nickel titanium oxide Ni3TiO5 in P-1
functional: r2SCAN+U
energy of formation: -1.9 eV/atom

gallium carbide Ga3C in C2
functional: DFT-r2SCAN
energy of formation: 0.0 eV/atom

calcium copper technetium oxide CaCu3Tc4O12 in Im-3
functional: r2SCAN+U+rVV10
shear modulus: 99 GPa
Young's modulus: 260 GPa

Mn2NbGa intermetallic in Fm-3m, (110) surface plane
functional: r2SCAN+rVV10
surface energy: 1.9 J/m2